Simulation summary

Task: estimate the DFT-r2SCAN result for HfRh6Ge4 in P-6m2.
Answer: mean net atomic charge of Hf from Bader analysis 1.85 e, mean net atomic charge of Rh from Bader analysis -0.51 e and mean net atomic charge of Ge from Bader analysis 0.30 e

Task: estimate the DFT-r2SCAN result for Er3FeGe3 in Cmcm.
Answer: mean net atomic charge of Er from Bader analysis 1.46 e, mean net atomic charge of Fe from Bader analysis -0.25 e and mean net atomic charge of Ge from Bader analysis -1.38 e

Task: estimate the DFT-r2SCAN result for reidite (ZrSiO4) in I41/a.
Answer: mean net atomic charge of Zr from Bader analysis 2.76 e, mean net atomic charge of Si from Bader analysis 3.32 e and mean net atomic charge of O from Bader analysis -1.52 e

Task: estimate the r2SCAN+rVV10 result for KNa2TlCl4 in P2/m.
Answer: mean net atomic charge of K from Bader analysis 0.85 e, mean net atomic charge of Na from Bader analysis 0.88 e, mean net atomic charge of Tl from Bader analysis 0.70 e and mean net atomic charge of Cl from Bader analysis -0.83 e

Q: What does DFT-r2SCAN give for Ba2Ag5Zn5 in Pmmm?
A: The mean net atomic charge of Ba from Bader analysis is 1.21 e, the mean net atomic charge of Ag from Bader analysis is -0.43 e and the mean net atomic charge of Zn from Bader analysis is -0.06 e.

Q: What does r2SCAN+rVV10 give for C12H20F2GeN2O2 in C2/c?
A: The mean net atomic charge of N from Bader analysis is -1.30 e, the mean net atomic charge of H from Bader analysis is 0.04 e, the mean net atomic charge of Ge from Bader analysis is 2.18 e, the mean net atomic charge of C from Bader analysis is 0.31 e, the mean net atomic charge of O from Bader analysis is -1.26 e and the mean net atomic charge of F from Bader analysis is -0.78 e.

Q: What does r2SCAN+rVV10 give for CuIn3Se5 in P1?
A: The mean net atomic charge of Cu from Bader analysis is 0.40 e, the mean net atomic charge of In from Bader analysis is 1.10 e and the mean net atomic charge of Se from Bader analysis is -0.74 e.

Q: What does DFT-r2SCAN give for La2Ni5Zn5 in Pmmm?
A: The mean net atomic charge of La from Bader analysis is 1.40 e, the mean net atomic charge of Ni from Bader analysis is -0.45 e and the mean net atomic charge of Zn from Bader analysis is -0.11 e.